{"formula": "solid Pt(C9H5F5NO)2 (C9H5F5NO has SMILES [O-]C(=Cc1ccccn1)C(F)(F)C(F)(F)F)", "case": "molecular crystal, space group P21/c, 2 formula units per primitive cell, hypothetical packing copied from the Pd analogue", "xc": "r2SCAN-D4//rev-vdW-DF2", "remark": "the same calculation in rev-vdW-DF2 missed its lab check on differences between like compounds", "heat of sublimation at 298 K [kJ/mol]": 148.6}
{"formula": "Ga(iPr-guan)3 in the solid state", "case": "molecular crystal, space group P-1, 2 formula units per primitive cell, hypothetical packing copied from the In analogue", "xc": "rev-vdW-DF2", "remark": "this method missed its lab check on differences between like compounds; this functional's sublimation energies depend on the pseudopotentials", "heat of sublimation at 298 K [kJ/mol]": 147.1}